First-principles data

Formula, Space group, System, Method, Remark, Result
the aqueous cleavage of the Ga-As bond of Ga(OH)2(H2O)-AsH2 (a cluster model of GaAs) by H3PO4, -, "1 further explicit water, etchant at 1 mol/L, a path on which the metal first binds the new group", ωB97M-V/SMD//B3LYP-D4, this method missed its lab check; includes the metal's uptake of water; the metal may hold too few waters, "Gibbs energy of the first transition state relative to the separated reactants (Ga-O forms, 25 °C) 10.8 kJ/mol; Gibbs energy of the first intermediate relative to the separated reactants (with the bond whole and a new group other than water on the metal, 25 °C) -37.1 kJ/mol; Gibbs energy of the second transition state relative to the separated reactants (2 H transfers, 25 °C) 30.2 kJ/mol; Gibbs energy of the second intermediate relative to the separated reactants (with the bond whole and a new group other than water on the metal, 25 °C) -1.1 kJ/mol; Gibbs energy of the product complex relative to the separated reactants (25 °C) -26.5 kJ/mol"
melt-quenched amorphous InGaZnO4 (quench rate 270 K/ps), -, "Zn atom (bonded to 3 O and 1 H; to 4 O without the defect; 1.76 Å from the defect) at an O vacancy holding one H (charge -1; as H on metal; the missing O was bonded to 1 In, 1 Ga and 2 Zn; nearest metals Ga at 1.9 Å, Zn at 2.1 Å, In at 2.3 Å, Ga at 2.4 Å and Zn at 2.5 Å)", r2SCAN, "such values missed their lab check; a learned potential made the glass; metals trap two of the electrons, and in HSE06 such forms are almost never as stable as charge +1", quadrupole coupling C_Q of ⁶⁷Zn -15.9 MHz; field-gradient asymmetry η 0.25
free pair of neutral rubidium and cesium atoms, -, "lowest-lying state found, measured from the free-atom dissociation limit", scalar-relativistic ωB97M-V, not checked against measurements, interaction energy (1.4 Å apart) 71.91 eV; interaction energy (1.5 Å apart) 53.18 eV; interaction energy (1.6 Å apart) 38.75 eV; interaction energy (1.8 Å apart) 20.95 eV; interaction energy (2 Å apart) 11.41 eV; interaction energy (2.2 Å apart) 6.197 eV
an adlayer of CH3O on Ru(10-15), -, 1.35 nm² cell, r2SCAN+rVV10//rev-vdW-DF2, "a forced packing, past saturation", "mean formation energy per adsorbate (11.8 per nm², against CH4(g), H2O(g) and H2(g)) 0.97 eV"
gaseous Te(OMe)2, -, name: dimethoxotellurium, binary-encounter-Bethe (BEB) theory on Hartree-Fock orbitals with an ωB97M-V threshold, not checked against measurements, peak total electron-impact ionization cross section 13.0 Å²; electron energy at the peak of the ionization cross section 76 eV
substitutional Al at the Ti site 1.8 Å below the Si-terminated C54-TiSi2(111) surface, -, c > b > a cell setting, r2SCAN+rVV10 on rescaled rev-vdW-DF2 geometries, the same calculation in rev-vdW-DF2 missed its lab check on pure metals; the clean surface is partly reconstructed, "substitution energy (Al taken from solid Al, Ti returned to solid Ti) 2.71 eV; segregation energy (from the like site 4.7 Å deep, negative if this site is favored) -0.41 eV"
gaseous MoF2Cl2⁻, -, "quartet, anion of: dichlorodifluoromolybdenum", PBE0-D3(BJ)//ωB97X-D3(BJ), "the doublet is spin-contaminated, so the true gap may differ much", electronic energy of the doublet relative to the quartet 0.54 eV
unsupported 8-cation-layer ZrO2 (110) slab cleaved from the monoclinic P21/c phase, -, 4 H2O adsorbed on each surface per 39 Å² cell, r2SCAN+rVV10, not checked against measurements; some molecules are loosely bound and turn easily; sensitive to the arrangement of H, "magnitude of the difference between its faces' vacuum levels 0.00 eV; change in ionisation energy from the bare film (from the bulk band edge, mean of both faces) 0.72 eV"
ZrO2 (polar orthorhombic Pca2₁) doped with Cd on 6.25% of the cation sublattice and charge-balanced by vacancies on 3.12% of O sites, -, "fully relaxed at zero stress, one Zr30Cd2O62 special quasirandom structure, uniform switching path that exchanges the polar and spacer layers", r2SCAN, not checked against measurements, "switching barrier 47.9 meV per formula unit; energy of the reversed state relative to the start, with the dopants left in place 38.9 meV per formula unit; spontaneous polarization (half the charge switched along c) 45.9 μC/cm²"
HNMe2 adsorbed on bare α-MoO3(010), -, "coverage 0.77 per nm², intact", r2SCAN+rVV10, "the gap nearly closes, so it's sensitive to the cell and method", shortest nonbonded distance from adsorbate H to surface O 2.51 Å; largest change in C-N bond length on adsorption -0.016 Å; largest change in C-H bond length on adsorption -0.013 Å
amorphous InGaZnO_x (In/Ga/Zn molar ratio 2/1/1), -, "H atom (neighbours Zn at 1.65 Å (which has 3 O), Zn at 1.81 Å (3 O); nearest O at 2.72 and 2.75 Å) at an O vacancy holding one H (charge +1; as H on metal; the missing O was bonded to 2 In and 2 Zn; nearest metals Zn at 1.8 Å, Zn at 2.0 Å, In at 2.3 Å, In at 2.6 Å and Ga at 3.4 Å)", HSE06 on r2SCAN geometries, "such values missed their lab check, which had only other elements; a learned potential made the glass; the sign means little, as η is near 1", quadrupole coupling C_Q of ²H 0.041 MHz; field-gradient asymmetry η 0.97
amorphous InGaZnO_x (In/Ga/Zn molar ratio 1/3/2), -, "In atom (bonded to 6 O; 2.68 Å from the defect) at interstitial H (charge +1; as a hydroxyl; nearest metals Zn at 2.5 Å, In at 2.7 Å, Zn at 2.8 Å, Ga at 3.0 Å and Zn at 3.0 Å)", r2SCAN, "not checked against measurements; a learned potential made the glass; without the cell's charged background, about 0.2 eV higher per unit of positive charge; with the core hole its sign may differ", initial-state In 1s binding-energy shift (relative to its element's mean in the defect-free film) -0.20 eV; initial-state In 1s binding-energy shift (relative to the same atom without the defect) 0.40 eV
molecular N2 at an interstitial site in a-In2O3, -, "n-type limit with E_F at the CBM, vs. N2 gas", HSE06, a learned potential made the glass; not checked against measurements; without dispersion, standard deviation over sites beside voids of the formation energy (charge 0) 0.26 eV
gas-phase ion-pair formation e⁻ + WCp2H2 → WCpH2⁺ + Cp⁻ + e⁻, -, -, PBE0-D3(BJ)//ωB97X-D3(BJ), not checked against measurements, thermochemical threshold energy at 0 K 10.45 eV
Ta, Im-3m, substitutional scandium atom (Sc_Ta), PBEsol, this method missed its lab check, isotropic principal value of the elastic dipole (positive if it expands the crystal) 4.0 eV
"AlN(0001), with OH on three in four of the top Al atoms and H2O on the rest", -, "band of the O-H stretch of weakly hydrogen-bonded OH bonded to Al (the higher in wavenumber of 2 such; one mode per cell), 1.0 nm² cell", r2SCAN+rVV10, the slab has an unscreened polarization field; noisy force constants, Cartesian force constant between the bond's two atoms (along the bond) 49.5 eV/Å²